Computed values

At the r2SCAN+U level, rhombohedral F7Tl3W (#160) shows an electron effective mass in the ab plane of 0.68 m_0 and an electron mass parallel to the c-axis of 1.3 m_0. According to DFT-r2SCAN, orthorhombic CdCr2S3Se (#44) has a b-axis electron effective mass of 0.37 m_0, an electron m* (∥ a) of 0.39 m_0 and an electron mass parallel to the c-axis of 0.39 m_0.